Computed values

- α-quartz silica (No. 154), F replacing O paired with the F interstitial, energetically preferred configuration in each charge state: DFT-HSE06 (remark: not checked against measurements) lowest principal value of the elastic dipole (positive if it expands the crystal) (charge 0) 1.7 eV, middle principal value of the elastic dipole (positive if it expands the crystal) (charge 0) 6.8 eV, highest principal value of the elastic dipole (positive if it expands the crystal) (charge 0) 11.3 eV
- gas-phase dissociative electron attachment e⁻ + RhCp(CO)(N2) → RhCp(N2)⁻ + CO: ωB97M-V//ωB97X-D3(BJ) (remark: not checked against measurements) thermochemical threshold energy at 0 K 0.96 eV
- polar orthorhombic (Pca21) Hf₀.₅Zr₀.₅O₂ with Sc on 3.12% of the cation sites and Ta on 3.12% of the cation sites, zero stress, one Hf₁₅Zr₁₅ScTaO₆₄ special quasirandom structure (SQS): DFT (LDA) (remark: not checked against measurements) mean optical permittivity 5.36
- gallium nitride, Co interstitial, charge +1, spin 1, about C3v symmetry, nucleus: N with 4 Ga at 1.94 to 1.96 Å, 5.55 Å from the atom with the most spin, mean of 3 alike: r2SCAN on HSE06 geometries (remark: in a test radical the isotropic part was over 25% off the all-electron value) isotropic ¹⁴N hyperfine coupling a 0.71 MHz, axial ¹⁴N hyperfine coupling b (A∥ = a + 2b) 0.11 MHz
- CHCHCHC(ads) → CHCHC(ads) + CH(ads) on Al-terminated theta-CuAl₂(001): optB88-vdW//rev-vdW-DF2 (remark: the same calculation in rev-vdW-DF2 missed its lab check) activation barrier from the adsorbed reactant 1.12 eV
- an N vacancy near the interface of Si3N4 on the polar faces of Al0.25Ga0.75N, 1.8 Å into the amorphous Si3N4 from interface 2, the N face, (000-1), of Al0.25Ga0.75N against Si3N4, at a site bonded to 3 Si: DFT-HSE06 (remark: one site in one model; this method missed its lab check) effective correlation energy U (charge +2) 0.68 eV
- OH-terminated α-Al₂O₃(0001) with 15.3 bridging OH nm⁻², gain peak (mostly the antisymmetric C-H stretch of CH3 bonded to N) in the infrared difference spectrum (after less before, reacting groups only, field normal to the surface, 20 cm-1 line width) of the step O-H* + SiMe2(NMe2)2 → O-SiMe2(NMe2)* + HNMe2, cell covering 1.4 square nanometres: r2SCAN+rVV10 (remark: such values missed their lab check in r2SCAN+rVV10; the product may have lower forms) harmonic wavenumber 2989 cm-1
- HCO* dissociation to CO* and H* on NiSi(010) with mixed Ni/Si termination (indexed with b < a < c): optB88-vdW//rev-vdW-DF2 (remark: the same calculation in rev-vdW-DF2 missed its lab check) activation barrier from the adsorbed reactant 1.24 eV